First-principles data

[DFT-HSE06] peroxide defect formed by hole self-trapping (charge state +2) in amorphous In-Ga-Zn-O (In:Ga:Zn = 2:1:3), on atoms within a few Å of an O site at the top of the valence band, originally bonded to Zn at 1.93 Å, Zn at 1.95 Å, Zn at 2.00 Å, In at 2.52 Å (remark: a learned potential made the glass; not checked against measurements, and a related check on crystals missed; one site in one model): (+2/0) transition level below the conduction band = 1.37 eV, (+2/0) transition level above the valence band = 0.78 eV
[HSE06 (relaxed in HSE06)] N on O's site in amorphous InGaZnO4 of low density (4.75 g/cm³), at an O site originally bonded to Zn at 1.95 Å, Zn at 2.00 Å, Zn at 2.05 Å, In at 2.06 Å (remark: a learned potential made the glass; not checked against measurements, and a related check on crystals missed; the RPA puts such levels lower in energy; one site in one model): (+1/-1) transition level below the conduction band = 0.79 eV